Computed values

a (20-1)-oriented Hf3CuSi3 surface (space group C2/m, #12) was studied in DFT (r2SCAN), where its WF equals 4.50 eV.
Within DFT (r2SCAN), a (001)-oriented LiFeP surface (space group P4/nmm, #129) is found to have a surface energy γ of 0.44 J/m^2.
Within DFT-PBEsol, a (211)-oriented Ti3Zn2N surface (space group P4132, #213) is found to have a surface energy γ of 2.22 J/m^2.
Within DFT (r2SCAN), CdAlSbS (space group R3m, #160) is found to have an optical dielectric constant calculated with r2SCAN of 7.62.
Within DFT (r2SCAN), a (10-17)-oriented ScInTe3 surface (space group R3m, #160) is found to have a surface energy γ of 0.38 J/m^2.
Within DFT (r2SCAN), a (121)-oriented ZrVMo surface (space group Imma, #74) is found to have a surface energy γ of 2.39 J/m^2.
a (11-24)-oriented Rb2In2As2O surface (space group P63/mmc, #194) was studied in r2SCAN+rVV10, where its surface energy γ equals 0.59 J/m^2.
Within hybrid DFT (HSE06), GaAlSb2 (space group P-4m2, #115) is found to have a computed E_g^dir of 1.22 eV and a computed electronic band gap E_g with SOC included of 0.84 eV.
Within DFT (LDA), chalcopyrite magnesium silicon diphosphide (space group I-42d, #122) (type: NaFeO2) is found to have an E_rel (α-NaFeO2 type) of 150 meV/atom.
Within r2SCAN+rVV10, AsTe5 (space group P-3m1, #164) (no spin) is found to have a ΔE_f of 0.08 eV atom⁻¹.
Within DFT (r2SCAN), the (110) surface of FeSn2 (space group I4/mcm) is found to have a surface energy γ of 0.78 J/m^2.
MnCuAl2 (space group I4/mmm, #139) was studied in DFT (r2SCAN), where its net magnetic moment μ equals 0.00 μB per atom.